Relaxed structures from a DFT study of these cases:
- an O vacancy with added H near the interface of amorphous HfO2 on amorphous Al2O3
- an O vacancy near the interface of amorphous HfO2 on amorphous Al2O3

They can include metastable forms and reference structures, such as a clean host or a free molecule. Learned potentials proposed many of the starting structures, and made any amorphous part.

A periodic cell (Al52HHf40O157, charge +1), relaxed in r2SCAN:
250
Lattice="11 0 0 0 11 0 0 0 23.3476" pbc="T T T"
O 0.786 4.504 0.14
Hf 0.094 6.545 0.217
Hf 1.219 9.48 0.329
Hf 4.721 2.306 0.442
O 2.445 0.152 0.541
O 9.7 3.071 0.5
O 3.793 5.449 0.507
O 7.169 7.256 0.634
Hf 8.195 1.842 0.791
Hf 4.554 9.976 0.941
O 1.792 7.581 1.131
Hf 8.12 8.939 1.067
O 10.114 8.239 1.155
O 4.455 7.825 1.29
O 8.638 10.986 1.47
O 7.512 4.969 1.567
O 1.014 1.924 1.677
Hf 5.381 5.831 1.834
O 6.359 9.827 1.775
O 4.426 1.189 2.022
O 5.099 3.778 1.955
O 10.223 5.654 2.015
Hf 0.102 3.761 2.138
O 0.974 9.79 2.375
O 7.089 1.769 2.622
O 3.52 9.95 2.645
Hf 2.375 0.713 2.756
O 1.677 4.387 3.032
Hf 2.927 8.02 3.025
Hf 10.713 8.272 3.163
O 8.473 9.015 3.163
Hf 8.461 5.26 3.291
O 3.945 6.309 3.32
Hf 7.427 10.891 3.336
O 9.571 3.487 3.536
O 6.64 6.467 3.501
Hf 5.282 2.651 3.661
O 1.252 7.115 3.666
O 3.47 1.848 4.141
O 9.44 6.938 4.223
O 7.12 4.005 4.349
O 1.243 0.877 4.428
O 8.967 0.585 4.506
O 4.496 4.252 4.599
Hf 2.561 5.228 4.581
Hf 7.471 7.946 4.735
O 6.41 9.787 4.744
O 3.19 8.565 4.928
O 10.79 9.154 4.965
Hf 8.392 2.538 5.065
O 6.444 1.624 5.181
Hf 10.764 0.109 5.468
O 1.879 3.572 5.586
Hf 5.685 5.594 5.604
O 7.719 6.098 5.845
O 5.732 7.622 5.819
O 1.248 6.096 6.04
Hf 4.612 9.313 5.993
O 4.152 0.287 6.074
Hf 2.614 1.679 6.09
O 10.284 2.126 6.228
O 9.983 5.102 6.217
Hf 10.404 7.181 6.163
O 8.611 8.59 6.256
O 3.767 5.92 6.427
O 1.415 0.053 6.824
O 8.091 3.195 6.946
O 4.293 2.82 6.964
Hf 0.6 4.153 7.025
Hf 5.643 1.263 7.157
O 0.805 8.224 7.359
O 9.9 10.662 7.41
O 7.729 0.853 7.516
O 6.208 5.024 7.502
Hf 8.317 5.109 7.543
Hf 2.501 7.003 7.614
Hf 7.91 9.871 7.567
O 5.864 10.151 7.675
O 3.643 8.753 7.8
O 1.568 2.468 7.873
O 9.465 6.86 7.997
Hf 9.408 1.838 8.116
Hf 0.649 10.004 8.347
O 1.463 5.383 8.397
O 10.027 3.881 8.526
Hf 4.823 4.026 8.574
O 3.823 0.838 8.671
O 5.953 2.35 8.892
O 4.115 5.933 9.283
O 10.982 0.858 9.405
O 8.398 9.348 9.369
Hf 4.27 9.981 9.383
Hf 2.209 1.69 9.638
O 3.167 3.547 9.697
O 8.1 5.365 9.753
O 2.113 10.401 9.755
O 2.235 7.376 9.905
Hf 9.49 7.476 9.905
O 10.997 8.749 9.932
O 5.768 8.503 9.96
O 8.857 2.222 10.062
Hf 2.208 5.282 10.261
O 5.818 0.025 10.427
O 5.702 4.051 10.62
Hf 9.65 4.064 10.61
O 0.783 3.891 10.654
Hf 4.498 7.198 10.847
Hf 5.607 1.988 10.91
Hf 7.196 9.664 11.037
Al 6.944 5.13 11.137
O 10.388 6.106 11.097
O 3.654 9.031 11.213
Hf 10.194 0.89 11.331
O 3.727 1.607 11.323
Hf 1.554 8.959 11.349
O 8.285 7.899 11.409
O 1.28 1.525 11.661
O 8.259 0.273 11.792
O 6.166 6.514 11.908
O 3.17 5.984 11.955
O 10.969 10.132 12.076
O 10.159 2.769 12.173
Al 0.873 3.268 12.33
O 8.182 4.551 12.251
Al 2.733 1.252 12.796
O 6.471 2.047 12.754
O 1.109 7.518 12.783
Al 10.681 6.397 12.866
Al 7.465 7.381 12.93
O 6.793 9.118 12.961
O 0.591 4.875 13.193
O 2.138 10.402 13.162
Al 8.116 1.233 13.372
O 2.222 2.974 13.488
Al 2.671 6.646 13.552
O 4.207 0.604 13.708
O 9.879 0.724 13.675
O 9.068 6.786 13.686
O 3.658 8.126 13.844
Al 0.341 10.585 13.834
Al 7.989 4.29 14.055
Al 5.623 1.465 14.224
Al 3.626 9.913 14.17
H 6.39 4.422 14.255
O 8.607 2.689 14.364
O 4.327 5.718 14.356
O 7.021 0.392 14.559
O 6.711 7.241 14.639
Al 1.599 4.256 14.736
Al 6.833 9.619 14.669
O 0.932 1.098 14.9
Al 10.276 2.065 14.936
Al 4.907 7.335 14.902
O 1.878 6.072 15.048
O 10.885 9.563 15.205
O 5.186 9.453 15.286
O 0.008 3.68 15.431
Al 4.691 4.374 15.416
O 5.16 2.604 15.487
Al 8.344 7.161 15.607
O 8.264 9.083 15.561
O 8.454 5.093 15.692
O 3.01 10.439 15.755
O 2.95 3.993 16.024
Al 1.991 0.74 16.197
O 10.053 6.96 16.218
O 9.697 1.132 16.327
Al 10.326 5.107 16.443
Al 9.3 10.331 16.359
Al 0.094 8.36 16.501
O 4.284 7.19 16.58
Al 2.41 6.245 16.835
O 5.682 4.831 16.908
Al 4.369 10.151 16.951
Al 5.504 2.28 17.248
Al 7.49 4.766 17.227
O 1.65 7.881 17.204
O 7.232 2.843 17.325
O 0.869 5.393 17.312
O 7.391 6.965 17.295
O 5.285 0.587 17.495
Al 8.499 1.627 17.508
O 2.487 1.672 17.525
O 7.97 10.943 17.535
O 10.374 9.646 17.614
Al 5.663 7.485 17.674
Al 2.59 3.516 17.764
O 5.499 9.186 17.943
O 9.701 4.393 17.957
O 2.89 10.118 18.15
O 3.209 5.322 18.264
O 4.4 3.14 18.453
Al 4.938 4.971 18.574
Al 6.76 10.261 18.608
Al 2.109 8.661 18.707
O 1.231 3.508 18.944
Al 0.21 4.985 18.996
O 7.62 5.082 18.998
O 9.128 2.02 19.076
Al 2.729 0.51 19.241
O 5.484 6.599 19.156
Al 7.971 6.955 19.207
Al 10.704 10.362 19.213
O 0.881 0.646 19.435
O 7.58 8.849 19.406
Al 8.836 3.82 19.513
O 9.68 6.957 19.487
O 0.694 9 19.709
O 3.093 7.903 19.909
O 1.069 6.244 19.952
O 6.714 0.408 20.06
Al 1.007 2.289 20.186
O 2.767 1.955 20.264
O 5.359 4.455 20.309
Al 3.981 3.192 20.396
Al 10.974 7.553 20.447
O 9.473 10.778 20.373
Al 8.271 1.27 20.494
O 10.288 4.169 20.519
O 3.828 10.619 20.482
Al 2.689 6.255 20.675
O 7.842 3.034 20.807
Al 5.783 6.118 21.001
O 7.326 6.994 21.004
O 2.975 4.493 21.115
Al 7.287 8.742 21.148
Al 4.022 8.857 21.118
Al 5.311 0.302 21.245
O 5.098 2.237 21.398
O 5.696 9.379 21.545
Al 6.415 3.492 21.633
O 4.363 6.97 21.686
O 0.514 2.387 21.902
Al 9.568 10.639 22.123
O 0.083 8.079 22.165
O 8.497 1.022 22.286
Al 10.406 3.858 22.329
O 6.44 5.105 22.407
O 1.976 6.339 22.375
O 8.415 9.315 22.411
O 9.486 5.531 22.705
O 3.14 8.969 22.747
Al 2.533 4.565 22.883
O 0.104 10.944 22.888
O 5.182 0.411 23.026
O 2.854 2.796 23.227
Al 1.381 1.543 23.285
O 6.65 2.732 23.288
Al 7.823 5.74 23.311
Al 3.337 7.15 23.316

A periodic cell (Al52HHf40O157, charge +3), relaxed in r2SCAN:
250
Lattice="11 0 0 0 11 0 0 0 23.3476" pbc="T T T"
Al 3.295 7.165 -0.001
O 0.757 4.51 0.156
Hf 0.058 6.551 0.223
Hf 1.198 9.495 0.332
Hf 4.699 2.274 0.423
O 9.668 3.076 0.531
O 3.754 5.466 0.533
O 2.427 0.16 0.557
O 7.116 7.258 0.624
Hf 8.175 1.83 0.79
Hf 4.533 9.986 0.99
Hf 8.086 8.932 1.091
O 1.752 7.599 1.159
O 10.074 8.231 1.162
O 4.42 7.841 1.313
O 8.61 10.974 1.48
O 7.485 4.981 1.572
O 0.99 1.926 1.684
Hf 5.369 5.825 1.812
O 6.336 9.822 1.822
O 5.08 3.761 1.933
O 4.428 1.151 2.012
O 10.194 5.644 2.021
Hf 0.087 3.76 2.139
O 0.93 9.835 2.372
O 7.092 1.776 2.625
Hf 2.358 0.716 2.748
O 3.484 9.942 2.706
O 1.674 4.395 3.024
Hf 2.909 8.007 3.055
Hf 10.699 8.316 3.149
O 8.476 9.028 3.182
Hf 8.461 5.269 3.282
O 3.942 6.301 3.32
Hf 7.424 10.902 3.352
O 6.637 6.466 3.515
Hf 5.292 2.648 3.63
O 9.568 3.494 3.555
O 1.213 7.143 3.686
O 3.476 1.854 4.119
O 9.447 6.955 4.219
O 1.253 0.877 4.441
O 7.113 4 4.365
O 8.989 0.594 4.509
O 4.511 4.245 4.578
Hf 2.592 5.192 4.552
Hf 7.492 7.943 4.74
O 6.414 9.773 4.759
O 3.193 8.457 5.001
O 10.796 9.165 4.985
Hf 8.412 2.544 5.055
O 6.474 1.599 5.154
Hf 10.774 0.117 5.471
O 1.896 3.553 5.57
Hf 5.729 5.573 5.573
O 7.764 6.084 5.823
O 5.762 7.595 5.842
O 4.177 0.26 6.027
O 1.304 6.086 6.034
Hf 4.644 9.287 5.973
Hf 2.645 1.664 6.053
Hf 10.467 7.189 6.115
O 10.325 2.117 6.249
O 10.036 5.095 6.199
O 8.629 8.6 6.267
O 3.823 5.842 6.473
O 1.444 0.06 6.83
O 4.333 2.804 6.92
O 8.149 3.19 6.957
Hf 0.646 4.16 7.008
Hf 5.671 1.238 7.09
O 0.861 8.231 7.345
O 7.757 0.839 7.49
O 6.272 5.02 7.492
Hf 8.37 5.119 7.51
Hf 2.56 6.997 7.549
O 9.932 10.674 7.471
Hf 7.933 9.859 7.581
O 5.885 10.124 7.667
O 3.691 8.736 7.824
O 1.636 2.486 7.86
O 9.533 6.861 7.959
Hf 9.43 1.838 8.102
Hf 0.689 10 8.323
O 1.522 5.402 8.4
O 10.105 3.864 8.535
Hf 4.868 4.021 8.508
O 3.84 0.808 8.598
O 5.998 2.343 8.815
O 4.182 5.915 9.327
Hf 4.337 9.991 9.35
O 8.416 9.272 9.383
O 0.08 0.914 9.463
Hf 2.261 1.7 9.58
O 3.256 3.517 9.712
O 8.181 5.403 9.731
O 2.146 10.403 9.772
Hf 9.501 7.451 9.86
O 0.024 8.727 9.911
O 2.321 7.38 9.975
O 5.827 8.459 10.021
O 8.902 2.222 10.089
Hf 2.295 5.265 10.226
O 5.963 10.99 10.324
O 5.778 4.014 10.576
Hf 9.758 4.044 10.585
O 0.919 3.867 10.7
Hf 5.748 1.952 10.815
Hf 4.502 7.223 10.854
O 10.487 6.071 11
Al 7.013 5.099 11.074
Hf 7.266 9.629 11.061
O 3.876 1.432 11.195
O 3.696 9.079 11.227
Hf 1.577 8.965 11.273
Hf 10.232 0.93 11.356
O 8.383 7.845 11.488
O 8.301 0.278 11.778
O 1.479 1.558 11.838
O 3.171 5.989 12.028
O 6.174 6.405 11.969
O 0.027 10.187 12.062
O 10.326 2.791 12.193
O 8.224 4.446 12.172
Al 1.078 3.285 12.393
Al 2.932 0.768 12.519
O 6.471 2.015 12.719
Al 10.666 6.377 12.736
O 1.008 7.566 12.782
Al 7.47 7.309 12.945
O 6.817 9.052 12.98
O 0.534 4.915 13.233
O 2.182 10.222 13.161
Al 8.111 1.297 13.342
H 5.017 5.442 13.404
Al 2.469 6.766 13.467
O 4.3 0.4 13.612
O 2.486 3.459 13.609
O 9.062 6.374 13.59
O 9.857 0.742 13.676
Al 0.343 10.617 13.829
O 3.704 7.983 13.879
Al 8.607 4.536 13.961
Al 5.63 1.384 14.172
Al 3.672 9.778 14.242
O 8.622 2.797 14.283
O 4.632 5.445 14.299
O 7.063 0.397 14.537
O 6.745 7.127 14.645
Al 6.833 9.644 14.655
O 0.949 1.191 14.832
Al 3.858 3.868 14.752
Al 1.362 4.428 14.849
Al 10.226 2.076 14.927
O 2.051 6.098 15.048
Al 4.961 7.264 14.978
O 5.06 2.691 15.18
O 10.88 9.598 15.203
O 5.206 9.359 15.29
O 10.789 3.788 15.4
O 8.238 9.063 15.55
O 2.998 10.456 15.733
O 8.359 5.138 15.752
Al 8.19 7.2 15.838
O 2.668 3.859 16.058
Al 1.975 0.775 16.166
O 9.961 7.018 16.217
O 9.661 1.121 16.305
Al 9.28 10.327 16.342
Al 10.2 5.181 16.533
Al 0.066 8.388 16.518
O 4.31 7.115 16.606
Al 2.401 6.291 16.899
Al 4.359 10.325 16.985
O 5.154 0.857 17.1
Al 5.441 2.59 17.07
O 5.657 4.57 17.053
O 7.263 2.773 17.184
Al 7.416 4.601 17.243
O 1.645 7.931 17.193
O 0.798 5.473 17.261
O 7.28 7.081 17.39
Al 8.461 1.571 17.513
O 7.949 10.885 17.54
O 2.347 1.642 17.569
O 10.338 9.654 17.613
Al 2.531 3.472 17.832
Al 5.576 7.583 17.79
O 9.699 4.367 17.999
O 5.482 9.329 17.985
O 3.145 5.321 18.236
O 2.882 10.167 18.161
O 4.255 3.118 18.508
Al 4.866 4.96 18.588
Al 2.094 8.71 18.715
Al 6.879 10.169 18.717
O 1.167 3.545 18.961
Al 0.164 5.028 19.022
O 7.62 5.06 18.978
O 9.068 2.003 19.077
O 5.404 6.599 19.202
Al 10.659 10.372 19.225
Al 2.639 0.541 19.28
Al 7.952 6.887 19.254
O 0.8 0.667 19.482
Al 8.823 3.802 19.542
O 9.684 6.879 19.473
O 7.604 8.766 19.485
O 0.653 9.004 19.693
O 3.069 7.925 19.905
O 6.683 0.398 20.044
O 1.065 6.262 19.954
Al 0.922 2.331 20.218
O 2.676 1.971 20.32
O 5.341 4.434 20.312
Al 3.929 3.178 20.407
Al 10.952 7.553 20.446
O 9.404 10.749 20.368
Al 8.231 1.268 20.514
O 10.271 4.146 20.546
O 3.769 10.635 20.504
Al 2.667 6.279 20.714
O 7.814 3.033 20.827
Al 5.714 6.089 21.035
O 7.296 6.917 21.044
O 2.96 4.514 21.132
Al 3.977 8.873 21.135
Al 5.275 0.289 21.239
Al 7.252 8.665 21.224
O 5.056 2.218 21.406
O 5.668 9.358 21.503
Al 6.373 3.48 21.64
O 4.309 6.975 21.705
O 0.463 2.393 21.943
Al 9.538 10.614 22.122
O 0.038 8.079 22.158
O 8.476 1.004 22.29
Al 10.371 3.859 22.364
O 1.935 6.351 22.399
O 8.383 9.295 22.438
O 6.357 5.082 22.454
O 9.449 5.529 22.713
O 3.108 8.977 22.765
Al 2.507 4.572 22.901
O 0.079 10.933 22.874
O 5.17 0.372 23.024
O 2.832 2.802 23.238
Al 1.363 1.554 23.291
O 6.625 2.707 23.286
Al 7.777 5.738 23.3

A periodic cell (Al52HHf40O157, charge +2, net moment 1 μB), relaxed in r2SCAN:
250
Lattice="11 0 0 0 11 0 0 0 23.3476" pbc="T T T"
Al 7.812 5.718 0.003
Al 3.311 7.162 0.017
O 0.776 4.503 0.157
Hf 0.067 6.541 0.242
Hf 1.204 9.491 0.341
Hf 4.725 2.287 0.449
O 2.44 0.154 0.547
O 9.695 3.06 0.523
O 3.776 5.46 0.533
O 7.127 7.238 0.648
Hf 8.191 1.827 0.811
Hf 4.533 9.987 0.994
Hf 8.08 8.929 1.093
O 1.753 7.592 1.176
O 10.062 8.217 1.163
O 4.429 7.835 1.329
O 8.611 10.965 1.475
O 7.502 4.963 1.605
O 1.015 1.933 1.679
Hf 5.385 5.827 1.843
O 6.327 9.811 1.846
O 4.428 1.148 2.019
O 5.09 3.759 1.951
O 10.203 5.628 2.021
Hf 0.087 3.754 2.153
O 0.916 9.841 2.363
O 7.082 1.755 2.625
O 3.47 9.938 2.693
Hf 2.364 0.719 2.759
O 1.675 4.404 3.024
Hf 2.918 8.004 3.087
Hf 10.695 8.316 3.15
O 8.466 9.026 3.184
Hf 8.463 5.254 3.338
O 3.941 6.296 3.34
Hf 7.407 10.887 3.38
O 9.562 3.469 3.549
O 6.62 6.463 3.511
Hf 5.302 2.634 3.657
O 1.213 7.155 3.726
O 3.491 1.826 4.14
O 9.455 6.952 4.194
O 7.092 3.964 4.35
O 1.241 0.892 4.42
O 8.982 0.569 4.501
O 4.503 4.235 4.586
Hf 2.593 5.166 4.575
Hf 7.503 7.926 4.745
O 6.465 9.775 4.852
O 3.24 8.487 5.002
O 10.802 9.159 4.977
Hf 8.399 2.513 5.067
O 6.467 1.568 5.163
Hf 10.779 0.115 5.464
O 1.87 3.536 5.559
Hf 5.726 5.563 5.581
O 7.771 6.02 5.736
O 5.777 7.583 5.873
O 4.164 0.255 6.112
Hf 2.639 1.664 6.08
O 10.064 5.068 6.118
O 1.356 6.06 6.076
Hf 10.545 7.179 6.099
Hf 4.649 9.287 6.063
O 10.295 2.073 6.25
O 8.658 8.521 6.258
O 3.842 5.779 6.534
O 1.437 0.059 6.803
O 4.313 2.804 6.904
O 8.118 3.179 6.932
Hf 0.651 4.162 7.031
Hf 5.666 1.264 7.172
O 0.914 8.216 7.343
O 9.911 10.618 7.425
O 7.747 0.842 7.541
O 6.288 5.037 7.495
Hf 8.398 5.104 7.454
Hf 7.918 9.837 7.503
Hf 2.599 6.961 7.649
O 5.873 10.162 7.722
O 1.639 2.494 7.857
O 9.637 6.794 7.913
O 3.692 8.736 7.884
Hf 9.442 1.784 8.121
Hf 0.688 10 8.315
O 10.05 3.859 8.466
Hf 4.781 4.096 8.459
O 1.486 5.398 8.454
O 3.862 0.902 8.75
O 5.956 2.421 8.847
O 4.048 6.002 9.236
O 8.259 9.02 9.219
O 0.075 0.896 9.355
Hf 4.324 10.051 9.432
O 8.18 5.472 9.649
Hf 2.137 1.74 9.671
O 3.22 3.568 9.726
Hf 9.52 7.45 9.809
O 2.12 10.426 9.758
O 0.002 8.763 9.887
O 9.022 2.217 10.149
O 2.256 7.383 10.072
O 5.789 8.556 10.053
Hf 2.195 5.26 10.317
O 5.887 0.093 10.454
O 5.634 4.138 10.497
Hf 9.681 4.092 10.513
O 0.858 3.696 10.571
Hf 5.467 2.054 10.84
Hf 4.456 7.27 10.819
Al 6.92 5.172 10.931
O 10.618 6.032 10.906
Hf 7.33 9.716 10.999
Hf 10.09 0.72 11.261
Hf 1.552 9.032 11.304
O 3.656 9.107 11.26
O 3.61 1.573 11.354
O 8.488 7.88 11.497
O 1.121 1.505 11.783
O 8.16 0.368 11.903
O 8.048 4.348 11.93
O 6.2 6.487 11.879
O 3.341 5.973 12.019
O 10.906 10.062 12.117
Al 0.955 3.283 12.316
O 10.215 3.458 12.485
O 6.317 2.133 12.726
Al 10.831 6.327 12.65
Al 2.668 1.211 12.841
O 1.06 7.61 12.778
Al 7.481 7.339 12.868
O 6.857 9.092 12.919
O 1.093 5.072 13.023
O 2.1 10.379 13.181
Al 8.033 1.378 13.374
H 4.981 5.344 13.43
O 9.252 6.118 13.447
Al 2.467 6.673 13.427
O 2.258 2.941 13.514
Al 8.912 4.312 13.472
O 9.9 0.908 13.567
O 4.153 0.574 13.758
O 3.654 8.012 13.843
Al 0.304 10.65 13.81
Al 5.558 1.484 14.191
Al 3.608 9.849 14.153
O 8.555 2.829 14.348
O 4.802 5.51 14.369
O 6.985 0.451 14.537
O 6.84 7.189 14.592
Al 6.866 9.675 14.595
Al 1.685 4.257 14.713
O 0.922 1.118 14.943
Al 10.27 2.129 14.906
Al 5.003 7.415 14.896
O 2.145 6.023 15.053
O 10.964 3.834 15.248
O 5.221 9.355 15.215
O 10.832 9.648 15.195
O 5.244 2.624 15.506
Al 4.64 4.285 15.632
O 8.232 9.112 15.565
O 3.005 10.358 15.761
O 8.438 5.231 15.877
Al 8.23 7.174 15.853
O 2.94 3.868 16.025
Al 1.97 0.663 16.228
O 10.028 7.069 16.162
O 9.642 1.176 16.268
Al 9.284 10.357 16.349
Al 10.248 5.187 16.44
O 4.342 7.107 16.525
Al 0.089 8.435 16.485
Al 2.395 6.28 16.856
O 5.71 4.798 16.974
Al 4.317 10.148 17.001
O 1.655 7.925 17.184
Al 5.533 2.228 17.284
Al 7.512 4.625 17.255
O 0.826 5.462 17.26
O 7.24 2.789 17.378
O 7.317 7.135 17.412
O 5.288 0.549 17.46
O 2.487 1.62 17.537
Al 8.528 1.609 17.545
O 10.391 9.711 17.608
O 7.977 10.937 17.56
Al 5.593 7.491 17.746
Al 2.617 3.444 17.788
O 9.749 4.34 17.969
O 5.423 9.188 17.999
O 3.214 5.274 18.179
O 2.831 10.139 18.172
O 4.408 3.102 18.459
Al 4.93 4.943 18.615
Al 6.75 10.25 18.624
Al 2.066 8.672 18.732
O 1.237 3.517 18.905
Al 0.229 4.997 18.964
O 7.645 5.084 18.983
O 9.156 2.005 19.107
O 5.403 6.575 19.199
Al 7.956 6.968 19.23
Al 10.677 10.383 19.241
Al 2.678 0.523 19.287
O 7.571 8.868 19.443
O 0.842 0.674 19.467
Al 8.87 3.82 19.537
O 9.673 6.937 19.479
O 0.65 9.002 19.718
O 1.08 6.258 19.936
O 3.069 7.921 19.922
O 6.686 0.429 20.053
Al 0.951 2.342 20.196
O 2.725 1.99 20.273
O 5.354 4.431 20.332
O 9.439 10.763 20.397
Al 8.258 1.264 20.513
Al 3.958 3.191 20.458
O 10.341 4.132 20.528
Al 10.951 7.543 20.459
O 3.789 10.638 20.507
Al 2.672 6.289 20.738
O 7.847 3.041 20.811
Al 5.75 6.111 21.038
O 7.292 6.987 20.999
O 2.963 4.519 21.134
Al 3.992 8.87 21.144
Al 7.261 8.735 21.174
Al 5.298 0.293 21.26
O 5.085 2.228 21.431
O 5.67 9.38 21.528
Al 6.42 3.482 21.654
O 4.328 6.973 21.711
O 0.508 2.383 21.93
Al 9.539 10.624 22.149
O 0.051 8.063 22.172
O 8.477 1.017 22.299
Al 10.405 3.848 22.36
O 6.426 5.097 22.43
O 1.95 6.351 22.411
O 8.377 9.307 22.438
O 9.467 5.511 22.709
O 3.12 8.968 22.773
Al 2.523 4.571 22.915
O 0.084 10.933 22.891
O 5.191 0.383 23.044
O 2.862 2.8 23.229
Al 1.385 1.55 23.294
O 6.652 2.725 23.3
